DFT results

TiSeTe, sheet by DFT (r2SCAN) (remark: doubtful) => ionization potential (IP) 5.46 eV
ordered SnS0.5Se0.5, two-dimensional (2D) nanosheet, +2.4% uniaxial strain along a shortest lattice vector, other dimensions held by DFT (PBE) (remark: doubtful) => ionization potential (IP) 4.41 eV
GeSb2Se2Te2, sheet, -1% uniaxial strain in its plane, at right angles to a shortest lattice vector by DFT (r2SCAN) (remark: doubtful) => ionization potential (IP) 4.50 eV
SnCdS2, sheet by DFT (PBEsol) (remark: doubtful) => ionization potential (IP) 5.80 eV
InTe, sheet, +1% biaxial strain in its plane by hybrid DFT (HSE06) => ionization potential (IP) 5.78 eV
boron antimonide, two-dimensional (2D) nanosheet by HSE06@PBE => ionization potential (IP) 4.62 eV
tungsten(IV) selenide, two-dimensional (2D) nanosheet by LAK => ionization potential (IP) 5.27 eV
InOCl, sheet by PBE+D3(BJ) => ionization potential (IP) 7.69 eV
ordered AlSe0.5S0.5, two-dimensional (2D) nanosheet by DFT (PBEsol) (remark: doubtful) => ionization potential (IP) 6.09 eV
ordered Hf0.5Zr0.5Se2, two-dimensional (2D) nanosheet, +3% uniaxial strain along a shortest lattice vector by DFT (PBE) => ionization potential (IP) 5.72 eV
ordered Bi2Te0.5Se2.5, two-dimensional (2D) nanosheet by PBE0@PBE (remark: doubtful) => ionization potential (IP) 6.50 eV
ordered PtS0.5Se1.5, two-dimensional (2D) nanosheet, -1% biaxial strain in its plane by DFT (LDA) (remark: doubtful) => ionization potential (IP) 5.60 eV
ordered SnS0.75Se0.25, two-dimensional (2D) nanosheet, +2.25% biaxial strain in its plane by DFT (PBE) (remark: doubtful) => ionization potential (IP) 4.42 eV
tungsten(IV) sulfide, two-dimensional (2D) nanosheet, +2% biaxial strain in its plane by DFT (r2SCAN) => ionization potential (IP) 5.77 eV
TeI, sheet by PBE+D3 => ionization potential (IP) 5.06 eV
In2PBr, sheet, +2.4% biaxial strain in its plane by HSE06@PBE (remark: doubtful: the k-points may have missed a band edge, or a crossing of bands) => ionization potential (IP) 5.92 eV
Sb2Te3, sheet, +3% biaxial strain in its plane by PBE+D3(BJ) => ionization potential (IP) 5.10 eV
Bi2Sb2Se3Te3, two-dimensional (2D) nanosheet by DFT (LDA) (remark: doubtful) => ionization potential (IP) 5.79 eV
NiH2O2, two-dimensional (2D) nanosheet by DFT (PBEsol) => ionization potential (IP) 2.16 eV
BiSbSeTe2, two-dimensional (2D) nanosheet, +4% biaxial strain in its plane by HSEsol (remark: doubtful) => ionization potential (IP) 5.97 eV
lead sulphide, two-dimensional (2D) nanosheet, on the lattice of PbSe by DFT (LDA) => ionization potential (IP) 4.94 eV
ordered PtSe0.25S1.75, two-dimensional (2D) nanosheet by HSE06@PBE (remark: doubtful) => ionization potential (IP) 6.92 eV
InSbTe3, two-dimensional (2D) nanosheet by DFT (PBEsol) (remark: doubtful) => ionization potential (IP) 4.85 eV
InGe2SbS5, sheet, +1.2% biaxial strain in its plane by DFT (r2SCAN) (remark: doubtful) => ionization potential (IP) 5.62 eV
InSbSeTe2, sheet by DFT (PBEsol) (remark: doubtful) => ionization potential (IP) 4.81 eV
ordered MoSe1.5Te0.5, two-dimensional (2D) nanosheet by PBE0@PBE (remark: doubtful) => ionization potential (IP) 5.87 eV
ordered ZrSe1.5S0.5, two-dimensional (2D) nanosheet by DFT (PBE) => ionization potential (IP) 5.75 eV
gallium monosulfide, two-dimensional (2D) nanosheet by DFT (PBE) => ionization potential (IP) 6.22 eV
TaReS4, sheet by r2SCAN+rVV10 => ionization potential (IP) 5.89 eV
ordered Mo0.75W0.25Se2, two-dimensional (2D) nanosheet by rev-vdW-DF2 => ionization potential (IP) 5.31 eV
Bi2Te2S, two-dimensional (2D) nanosheet, +1% biaxial strain in its plane by PBE+D4 => ionization potential (IP) 5.48 eV
CdBiSe2Cl, two-dimensional (2D) nanosheet by WC => ionization potential (IP) 5.61 eV